## L12 Ni3Ge(110) surface, 2 Ni termination above NiGe
r²SCAN results
work function: 4.27 eV

## CaIrZn3 (P4/nmm), (100) surface, ending in half a plane of Zn over CaIrZn
r²SCAN results
work function: 3.95 eV

## CmPt2(311) surface (Fd-3m), a half layer of Pt termination above Cm
r²SCAN results
work function: 3.82 eV

## Mn3Pt (I4/mmm), (101) surface, ending in Mn over Pt
r²SCAN results
work function: 3.68 eV

## Zr3IrS(100) surface (Cmcm), Zr3IrS termination above Zr3IrS
r²SCAN results
work function: 3.42 eV

## Ag2Te3S (Cc), (001) surface, ending in Ag over AgTe
r2SCAN+rVV10 results
work function: 4.93 eV

## Sr2Au3InGe4(100) surface (P-4m2), SrAuInGe2 termination above SrAu2Ge2
r²SCAN results
work function: 3.95 eV

## HoAl3 (Pm-3m), (110) surface, ending in half a plane of Al over HoAl
r²SCAN results
work function: 3.90 eV